Al4As2S3 in Cmc21, start: r²SCAN, carriers: electrons by G0W0@r2SCAN, with spin-orbit coupling where it matters, at 300 K → electron DOS effective mass (G0W0) 1.92 m0
NaBC5 in P-6m2 by G0W0@r2SCAN, with spin-orbit coupling where it matters, at 300 K → electron DOS effective mass (G0W0) 0.44 m0